Calculated properties

## unpassivated a-HfO₂ slab without adsorbates, reaction [C6H5N]H* + MoO2Cl2 → [C6H5N]MoO2Cl* + HCl at a full inhibitor layer of aniline (bound by aniline → C6H6N* + H*; 1.7 per nm²), less one molecule per cell,, A = 1.19 nm² per cell
optB88-vdW//r²SCAN+rVV10 results
remark: not checked against measurements; one patch of a glass that a learned potential made; the reference layer relaxed to a lower form
reaction energy (from the separated reactants to the separated products): -0.72 eV